DFT results

crystal	symmetry	system	method	result	lab value
(110) tetragonal TaAs surface	#109	slab thickness = 6.1 Å	DFT-PBEsol	mean NN distance 2.563 angstrom; separation of the film's two opposite outermost atomic planes 5.122 angstrom; shortest interatomic distance 2.466 angstrom	-
(010) orthorhombic Y2Re2AlSb surface	#38	slab thickness = 6.3 Å	DFT-r2SCAN	work function 3.81 eV	-
(001) β-Ga2O3 surface	#12	slab thickness = 5.6 Å	DFT-r2SCAN	CBM depth below vacuum 4.87 eV	Ga2O3 (C2/m): electron affinity 4 eV
monoclinic ordered W0.75Mo0.25S1.75Te0.25	#8	-	PET-OMAD-S+D3(BJ) (machine-learned potential)	enthalpy of formation -0.91 eV per atom	-
(10-10) rhombohedral ZrVC2 surface	#166	slab thickness = 4.5 Å	DFT-PBE	mean density of states in a window of roughly ±0.2 eV centred on EF 0.781 states/eV per atom	-
tetragonal ordered Si0.5Sn0.25Ge0.25	#123	-	DFT-PBE	mean density of states in a window of roughly ±0.4 eV centred on EF 0.582 states/eV per atom	-
rhombohedral Sb2SeTe2	#160	sheet, thickness 1 layer	PBE+D3(BJ)	mean NN distance 2.947 angstrom; geometric thickness (center to center of the outermost atoms) 7.282 angstrom; lattice parameter a 4.160 angstrom	-
(11-20) wurtzite InSb surface	-	slab thickness = 4.6 Å	DFT-PBEsol	calculated band gap Eg 1.32 eV	bulk InSb (ZnS type, F-43m): band gap 0.17 eV (298 K)